Crystal	Symmetry	Case	Functional	Shortest Ni–P bond length, q = +2 [Å]	Shortest Ni–P bond length, q = +1 [Å]
InAlP2	P-4m2, No. 115	Ni interstitial defect	DD-RSH-CAM	2.38	2.40